Task: estimate the rVV10 result for ZrWS2Te2 in P3m1 (remark: without LO-TO splitting).
Answer: top zone-centre optical mode 351 1/cm

Task: estimate the PBEsol result for ordered Ge0.5Sn0.5S0.75Se0.25 in Cm.
Answer: lowest q = 0 optical phonon frequency ν_opt (minus sign if imaginary) 32.04 1/cm

Q: What does evGW@r²SCAN give for As2S3 in Pnma?
A: The theoretical minimum direct band gap is 1.991 eV.
Measurements on As2S3 (phase not stated) find a smallest direct gap of 2.9 eV (single crystal, optical absorption and reflectivity).

Q: What does HSE06 give for YCo2SiP in I4mm?
A: The magnetic moment per atom is 0.32 μB/atom.

Q: What does rev-vdW-DF2 give for La4CuIn intermetallic in P4/mmm?
A: The theoretical bandgap is 0.00 eV.

Task: estimate the PBEsol result for InAlAsBi in Pmmn (remark: doubtful: the cells may differ in a second way, such as a distortion that only some of them made, so their differences needn't come from the stated change).
Answer: electronic density of states near the Fermi level (within about 0.2 eV) 0.343 states/eV per atom

Q: What does PBEsol+U give for the thallium manganese tin sulfide Tl2MnSnS4 in I-42m?
A: The magnetic moment per atom is 0.00 μB/atom.

Q: What does PBEsol give for the rubidium magnesium gold sulfide RbMgAuS2 in Cmme?
A: The heat of formation is -1.03 eV atom⁻¹.

Task: estimate the PBEsol result for the lanthanum gold indium germanide LaAuInGe2 in I-4m2 (on the lattice of LaAuAgGe2).
Answer: c-axis resistivity–mean free path product 7.077 10⁻¹⁶ Ω m²

Task: estimate the r²SCAN+rVV10+SOC result for Pb3SiGe4 in Amm2.
Answer: theoretical bandgap 0.00 eV

Task: estimate the r²SCAN result for Sn2Pb3Se2Te3 in R3m.
Answer: theoretical bandgap 0.48 eV

Task: estimate the PET-OMat-S (machine-learned potential) result for Sc2Zr2CoNiZn2 in I4mm (at 4 GPa).
Answer: lowest q = 0 optical phonon frequency ν_opt (minus sign if imaginary) 87.37 1/cm

Task: estimate the r²SCAN result for Ti4AgZn intermetallic in P4/mmm.
Answer: unit cell dimension a 2.985 angstrom, lattice constant c 11.17 angstrom, D_calc 6.089 g/cc, average nearest-neighbor distance 2.787 angstrom and mean nearest-neighbour (NN) distance of silver for a coordination number of 12 2.930 angstrom

Task: estimate the rev-vdW-DF2 result for 3R-MoTe2 in R3m (+1.5% biaxial strain in the (0001) plane).
Answer: strain energy Es 4.923 meV per atom and mean in-plane stress (negative in compression) 2.055 GPa

Task: estimate the HSE06+D3 result for TlCl2Br in Cm (at 1.5 GPa).
Answer: maximum first-shell bond length around thallium 2.712 angstrom and relative volume change -9.658 %

Task: estimate the PBEsol result for 2H-aluminium phosphide.
Answer: atomic volume 20.5 Å^3/atom